Calculations on AlPS4 [I222] with r2SCAN and r2SCAN+rVV10 yield a largest linear electro-optic coefficient of 1.43 pm/V, a maximum electro-optic figure of merit n³r of 10.2 pm/V and a maximum n³r/ε with ε along the applied field of 2.17 pm/V.
Calculations on Ga2SeS2 [Imm2] with r2SCAN + spin-orbit coupling (remark: The undoped crystal's own electrons and holes change the coefficient by 10 μV/K or more up to 10¹⁸ per cm³ at 900 K, and the second set's often at heavier doping and lower temperature too. Those values hang on the gap, and on giving electrons and holes the same relaxation time. r2SCAN usually makes a gap too narrow. HSE06 gives these bands a gap of 1.66 eV) yield a Seebeck coefficient Sa of the undoped material at 600 K of -151 μV/K, a Seebeck coefficient Sa of the undoped material at 900 K of -77 μV/K, a Sb (undoped, 600 K) of -843 μV/K, a Sb (undoped, 900 K) of -615 μV/K, a c-axis Seebeck coefficient αc (undoped, T = 600 K) of -895 μV/K and a c-axis Seebeck coefficient αc (undoped, T = 900 K) of -651 μV/K.
Calculations on HfO2 [Pmn21] (absolute temperature 600 K) with r²SCAN yield a κ_lat (a axis) of 7.0 W/m·K, a phonon thermal conductivity along b of 5.0 W/m·K and a κ_lat (c axis) of 6.9 W/m·K.
With r2SCAN + spin-orbit coupling, we obtain for electrons in Pt5PbSi [P4/mmm] (remark: The undoped crystal's own electrons and holes change the coefficient by 10 μV/K or more up to 10²¹ per cm³ at 300 K, up to 10²¹ at 600 K and up to 10²¹ at 900 K, and the second set's often at heavier doping and lower temperature too. Those values hang on the overlap, and on giving electrons and holes the same relaxation time. HSE06 gives these bands no gap) a Seebeck coefficient (1e+18 cm⁻³ doping, 300 K) of -5 μV/K, a Seebeck coefficient (1e+19 cm⁻³ doping, 300 K) of -5 μV/K, a Seebeck coefficient (1e+20 cm⁻³ doping, 300 K) of -4 μV/K and a Seebeck coefficient (1e+21 cm⁻³ doping, 300 K) of -4 μV/K.
Calculations on ordered Hg0.5Zn0.5O [R-3m] with r²SCAN yield a Raman shift Δν̃ of the most intense peak of 658 cm^-1, a percentage contribution of the strongest mode to the total integrated Raman intensity of 86, a scattering efficiency of the strongest Raman-active phonon of 7400 ×10⁻⁹ per cm per sr, a differential Raman cross section per unit volume summed over all lines of 8500 ×10⁻⁹ per cm per sr and an average electronic contribution to the dielectric constant of 6.13.
With HSE06 + spin-orbit coupling, we obtain for conduction electrons in BiZnBa2As [P21/m] a Seebeck coefficient (1e+18 cm⁻³ doping, 900 K) of 41 μV/K, a Seebeck coefficient (1e+19 cm⁻³ doping, 900 K) of -400 μV/K, a Seebeck coefficient (1e+20 cm⁻³ doping, 900 K) of -310 μV/K and a Seebeck coefficient (1e+21 cm⁻³ doping, 900 K) of -129 μV/K.
Calculations on AgMn2InTe4 [I-42m] (at 300 K) with r2SCAN+rVV10 yield a frequency ω at which the normalized cumulative κL reaches 50% of 22 cm^-1 and a frequency ω at which the normalized cumulative κL reaches 90% of 62 cm^-1.
With r2SCAN + spin-orbit coupling, we obtain for conduction electrons in C14H18CdO12S2 [P-1] a peak relaxation-time-normalized power factor at 300 K of 7.2 ×10¹⁰ W/(m K² s), a peak relaxation-time-normalized power factor at 600 K of 11 ×10¹⁰ W/(m K² s) and a peak relaxation-time-normalized power factor at 900 K of 11 ×10¹⁰ W/(m K² s).